Li4Mn3Nb3O16Te2 in Cm, no. 8 (+2.4% uniaxial strain along [010]) was studied in PBE (remark: not the ground state), where its hole mass (harmonic mean over directions) equals 7.723 m_e, its largest spin moment on one atom equals 3.998 μB, its energy relative to the unstrained cell equals 3.198 meV/atom and its uniaxial stress, positive in tension equals 3.336 GPa.